Simulation summary

formula, space group, theory, atomic volume [Å³ per atom]
triclinic ZrAuCl6, P-1, optB88-vdW, 25.1